Simulation summary

Crystal, Symmetry, System, Theory, Remark, Largest on-site spin moment [μB]
triclinic Bi₄V₂O₁₁, "P-1, no. 2", "tungsten at the vanadium position (W_V), 1 in every 4 substituted", PBEsol, "doubtful: differences from other cells or methods may come from unequal k-meshes, smearings or other settings", 0.232